Simulation summary

Co2Ni3Cu2 (I4mm) was studied in PET-OMat-S (machine-learned potential), where its ΔH_f equals 0.02 eV atom⁻¹. Al₂PbBr₆ (#146) was studied in MACE-MPA-0+D3(BJ) (machine-learned potential), where its ΔH_f equals -1.16 eV atom⁻¹.